Formula & Space group & System & Functional & Remark & Result \\
\hline
Hf$_{2}$Se$_{3}$Te & P3m1 & P$_{\mathrm{Te}}$ defect (site 1 of 2), 1 in 8 & SG4 & - & N(E) within ~0.4 eV of E$_{F}$ 0.186 states/eV per atom \\
stannite Cu$_{2}$CdSiTe$_{4}$ & I$\bar{4}$2m & Zn$_{\mathrm{Cu}}$ defect, 1 in 8 & HSE06 & doubtful: it includes the strain energy of another functional's geometry & substitution energy E$_{sub}$ 0.72 eV \\
ZnV$_{2}$O$_{6}$ & Amm2 & (110) face, 5.6 Å film & PBEsol+U & - & E$_{vac}$ − E$_{VBM}$ 7.41 eV \\
Cs$_{4}$NiAs$_{2}$ & R$\bar{3}$m & neutral V$_{\mathrm{Cs}}$ defect (4-fold site), 28-atom cell, from the pure elements & GAM & doubtful: it includes the strain energy of another functional's geometry & E$_{f}$ 0.79 eV \\
Ir$_{3}$RhAl$_{6}$ & P3m1 & neutral V$_{\mathrm{Al}}$ defect (site 1 of 6), 30-atom cell & PBEsol & - & N(E) within ~0.4 eV of E$_{F}$ 0.443 states/eV per atom \\
CaAu$_{10}$Ag$_{2}$ & P$\bar{1}$ & neutral Au$_{\mathrm{Ag}}$ defect, 26-atom cell & PBEsol & - & N(E) within ~0.4 eV of E$_{F}$ 0.254 states/eV per atom \\
SrAlNbO$_{5}$ & C2/c & - & SevenNet-0 (machine-learned potential) & - & mean atomic volume 13.8 Å³/atom \\
HfTiO & P2/m & - & r²SCAN & - & mean atomic volume 13.7 Å³/atom \\
In$_{2}$Te$_{3}$ & P1 & two-dimensional (2D) nanosheet, 3 layers & LDA & doubtful & E$_{vac}$ − E$_{VBM}$ 5.46 eV \\
Ta3Ge2 & P4/mbm & neutral Ge vacancy, 30-atom cell & r²SCAN & - & mean radial shift ⟨Δr⟩ of the defect's first neighbours (negative if inward) -0.074 Å; maximum host-atom displacement 0.212 Å \\
Ga$_{4}$N$_{2}$PAs & Cm & neutral N$_{\mathrm{P}}$ defect, 32-atom cell, from the pure elements & PBEsol & - & E$_{f}$ -0.16 eV \\
ScHfNi & - & film with its surfaces parallel to the (001) planes, about 8 Å thick (on the ordered crystal's own axes), with Ti for the outermost Sc & r²SCAN & - & N(E) within ~0.2 eV of E$_{F}$ 0.921 states/eV per atom; near-E$_{F}$ spin polarization 18.76 %; largest on-site spin moment 0.862 μ_B \\
MgLaPd2 & R-3m & (10-10) surface, 7.8 Å film & PBEsol & - & surface energy σ 1.17 J/m² \\
AlSiP$_{3}$ & Pnma & (001) face, 6.1 Å film & LDA & - & electron affinity 4.22 eV \\
BiSbSe$_{3}$ & Pmn2$_{1}$ & neutral V$_{\mathrm{Se}}$ defect (site 3 of 6), 40-atom cell, from the pure elements & HSE06+D3(BJ) & doubtful: it includes the strain energy of another functional's geometry & E$_{f}$ 2.04 eV \\
IrNi3 & P4/mmm & (110) surface, 7.3 Å film & PBEsol & - & N(E) within ~0.2 eV of E$_{F}$ 1.790 states/eV per atom; near-E$_{F}$ spin polarization -31.52 %; largest on-site spin moment 0.663 μ_B \\
La$_{2}$RhPtP$_{2}$ & P$\bar{6}$m2 & (11$\bar{2}$0) face, 8.3 Å film & r²SCAN & - & computed E$_{gap}$ 0.00 eV \\
CoPt$_{8}$ & I4/mmm & (110) face, 17.5 Å film & EAM (force field) & - & surface energy σ 2.28 J/m² \\
SrAuSi & P63/mmc & neutral Si-on-Au antisite, 24-atom cell, from the pure elements & PBEsol & - & E$_{f}$ -0.08 eV \\
Hf$_{2}$NbAl & Cmcm & - & r²SCAN & - & a 6.356 Å; length of lattice vector b 9.934 Å; length of lattice vector c 4.889 Å; ρ 10.26 g/cm³; mean NN distance 2.887 Å; shortest interatomic distance d$_{min}$ 2.877 Å \\
Al8P7As & Amm2 & neutral P vacancy (site 2 of 5), 32-atom cell & LDA & - & computed occupied-unoccupied gap 0.000 eV \\
MgSO$_{4}$ & I4$_{1}$/amd & (110) face, 9.3 Å film & HSE06 & - & surface energy σ 0.38 J/m² \\
Ba2SrZn & P4mm & - & MACE-MPA-0 (machine-learned potential) & - & mean atomic volume 45.8 Å³/atom \\
Mg$_{2}$Zn$_{3}$STe$_{4}$ & R3m & (11$\bar{2}$0) face, 4.3 Å film & LDA & - & electron affinity 2.89 eV \\